DFT results

| Compound | Space group | System | Method | Remark | Result |
|---|---|---|---|---|---|
| β-Si3N4(0001) functionalized with NH2 at 6.0/nm² and NH at 6.0/nm² | - | band of the N-H stretch of hydrogen-bonded NH bonded to two Si (one mode per cell) at the reacting site after the step Ru(dmbd)(CO)3 → Ru(dmbd)(CO)2* + CO (dmbd = 2,3-dimethylbutadiene), 1.5 nm² supercell | GGA-PBEsol | such values missed their lab check in r2SCAN+rVV10; the product may have lower forms | harmonic wavenumber 3375 cm-1 |
| hydroxylated α-cristobalite SiO2(101) (single silanols, 4.9 OH/nm²) | - | band of the rock of CH2 bonded to C and N (mixed with the rock of CH3 bonded to C; the lower in wavenumber of 2 such; 2 modes per cell) at the reacting site after the step O-SiMe3* + SiH2(NEt2)2 → O-SiH2(NEt2)* + SiMe3(NEt2) (earlier: SiMe3(NMe2) binds at O-H and loses NMe2 as HNMe2), 1.6 nm² supercell | GGA-PBEsol | such values missed their lab check in r2SCAN+rVV10; the product may have lower forms | harmonic wavenumber (intensity-weighted mean) 762 cm-1 |
| HfO2 | Pca21 | Ti on Hf's site next to interstitial H, charge -2, C1 symmetry, local vibrational mode: the 3rd highest of 3 | RPBE at r²SCAN's lattice | - | harmonic wavenumber 1067 cm-1 |
| otherwise H-covered Si(110) | - | band of the Si-H stretch of SiH3 bonded to Si (one mode per cell) at the reacting site after the step Si2H6(g) → SiH3* + SiH3* (at two bonded surface atoms (bare Si and bare Ge)), 1.3 nm² cell | GGA-PBEsol | the product may have lower forms | harmonic wavenumber 2163 cm-1 |
| bare Ru(0001) | - | band of the in-plane vibration of H bonded to three Ru (mixed with the bend of CH bonded to two C and Ru; the lower in wavenumber of 2 such; 2 modes per cell) at the reacting site before the step C5H5* + H* → CpH (earlier: CpH dissociates at a bond to H), 1.0 nm² cell | rev-vdW-DF2 | such values missed their lab check in r2SCAN+rVV10 | harmonic wavenumber (intensity-weighted mean) 858 cm-1 |